strontium diazenide [Pa-3, No. 205]
functional: DFT-r2SCAN
average volume per atom: 17.1 Å³ per atom

barium cobalt indium oxide (BaCoInO₄) [P2₁2₁2₁, No. 19]
functional: r²SCAN+U
highest magnetic moment on any atom: 2.80 Bohr magnetons
spontaneous magnetization: 0.00 T
energy of the lowest non-ferromagnetic order relative to the ferromagnetic state: -12 meV per magnetic atom

SiN₂ [Pa-3, No. 205]
functional: DFT-r2SCAN
ΔE_f: -0.63 eV atom⁻¹

MnBr2 [R-3m]
functional: r²SCAN+U+rVV10
average volume per atom: 26.9 Å³ per atom

GaMo3Se3 [P-3]
functional: r²SCAN+rVV10
average volume per atom: 20.7 Å³ per atom

indium aluminum nitride (In₃Al₂N₅) [Cmc2₁, No. 36]
functional: DFT-r2SCAN
calculated density: 5.87 g/cm³
signed distance to the hull of all other phases (positive above): 19 meV atom⁻¹
cohesive energy of the solid: 4.53 eV atom⁻¹

scandium zirconium oxide (Sc₂ZrO₅) [P2₁/c, No. 14]
functional: DFT-r2SCAN
calculated density: 4.02 g/cm³
signed distance to the hull of all other phases (positive above): 20 meV atom⁻¹
cohesive energy of the solid: 7.29 eV atom⁻¹

V-Pt-Al compound VPt₂Al₄ [R-3m, No. 166]
functional: DFT-r2SCAN
average volume per atom: 15.4 Å³ per atom

WMoN4 [P1]
functional: DFT-r2SCAN
calculated density: 6.08 g/cm³
cohesive energy of the solid: 5.82 eV atom⁻¹
total density of states (TDOS) at E_F: 0.02 per eV per atom

cobalt tantalum oxide (Co₂TaO₅) [P-1, No. 2], transition: Néel
functional: HSE06 fit to orders, Monte Carlo
Néel temperature T_N from a fit to HSE06 energies of magnetic orderings: 32 K

CrSi2-type niobium digermanide
functional: DFT-r2SCAN
energy release (−ΔE) on reactive uptake of N₂: 3.37 eV per molecule
first-step gravimetric N₂ capacity: 5.9 %

molybdenum aluminum carbide (MoAl₄C₃) [P-3m1, No. 164]
functional: DFT-r2SCAN
ΔE_f: -0.14 eV atom⁻¹

bismuth tungsten oxide (Bi₂WO₇) [Cm, No. 8]
functional: r²SCAN+rVV10
ΔE_f: -1.67 eV atom⁻¹

VO2F [C2]
functional: DFT-r2SCAN
calculated density: 3.62 g/cm³
cohesive energy of the solid: 5.43 eV atom⁻¹

SrRuO(O₂)₂ [P4/mcc, No. 124]
functional: r²SCAN+U
computed E_g^dir: 2.04 eV

tungsten molybdenum nitride (WMo₃N₆) [Cmcm, No. 63]
functional: DFT-r2SCAN
magnetic moment: 0.00 μB per atom

Mg-Hf-Mn compound MgHfMn₂ [P3, No. 143]
functional: the learned potential PET-OMATPES, at its own relaxed structure and not DFT's
volume after relaxation with a machine learning potential: 16.98 Å³ per atom
MLFF-predicted E_form after MLFF relaxation: -0.100 eV atom⁻¹
ΔE_MLIP vs. competing phases (all phases MLIP-relaxed): 15 meV atom⁻¹

Mg2Rh5ZnB2 [P4/mbm], (110) surface
functional: DFT-r2SCAN
surface formation energy: 1.89 J m-2

chalcopyrite-type zinc tin phosphide
functional: r²SCAN+rVV10
bulk modulus B_0: 76 GPa
observed: bulk modulus = 69.4 GPa (chalcopyrite, 298 K)

bismuth titanium oxide (BiTi₂O₆) [P-1, No. 2]
functional: r²SCAN+rVV10
calculated density: 6.34 g/cm³
signed distance to the hull of all other phases (positive above): 33 meV atom⁻¹
cohesive energy of the solid: 5.90 eV atom⁻¹

Gd2Mo3O12 [C2/c]
functional: DFT-r2SCAN
modulus of rigidity (G): 29 GPa
elastic modulus (E): 78 GPa

scandium vanadium antimonide (Sc₂V₃Sb₄) [P6₃/mmc, No. 194]
functional: r²SCAN+rVV10
average volume per atom: 21.6 Å³ per atom

actinium iron aluminum oxide (Ac₂FeAlO₆) [P4/nbm, No. 125]
functional: r²SCAN+U
average volume per atom: 12.1 Å³ per atom

tetragonal spinel CoV₂O₄
functional: r²SCAN+U
modulus of rigidity (G): 68 GPa
elastic modulus (E): 182 GPa

manganese orthosilicate [R-3, No. 148]
functional: r²SCAN+U
calculated density: 3.52 g/cm³
signed distance to the hull of all other phases (positive above): 9 meV atom⁻¹
observed: Mn2SiO4 (olivine, Pnma): density = 4.1545 g/cm³ (298 K, X-ray diffraction)

lead oxide (Pb₅O₄) [F-43m, No. 216]
functional: r²SCAN+rVV10
average volume per atom: 27.5 Å³ per atom

Fe-Sn compound Fe₉Sn [C2/m, No. 12]
functional: DFT-r2SCAN
calculated density: 8.21 g/cm³
signed distance to the hull of all other phases (positive above): 25 meV atom⁻¹
cohesive energy of the solid: 4.50 eV atom⁻¹
total density of states (TDOS) at E_F: 0.57 per eV per atom

niobium silicide (Nb₄Si) [P4/nmm, No. 129]
functional: DFT-r2SCAN
calculated density: 7.78 g/cm³
signed distance to the hull of all other phases (positive above): 141 meV atom⁻¹
cohesive energy of the solid: 6.33 eV atom⁻¹
total density of states (TDOS) at E_F: 0.73 per eV per atom
observed: Nb4Si (hexagonal): density = 8.01 g/cm³ (theoretical density)

copper vanadium oxide (CuV₂O₄) [C2/c, No. 15]
functional: r²SCAN+U, by a search for non-collinear orders
total magnetization from a noncollinear calculation: 3.00 μB per formula unit

lanthanum tin tantalum oxide (LaSnTaO₆) [P2₁/m, No. 11]
functional: r²SCAN+rVV10
average volume per atom: 13.2 Å³ per atom

Nb-Fe compound NbFe₂ [Fd-3m, No. 227]
functional: r²SCAN+rVV10
calculated density: 8.38 g/cm³
signed distance to the hull of all other phases (positive above): 6 meV atom⁻¹
cohesive energy of the solid: 5.56 eV atom⁻¹
total density of states (TDOS) at E_F: 1.07 per eV per atom

barium disulfide [Cmce, No. 64]
functional: HSEsol
magnetic moment: 0.00 μB per atom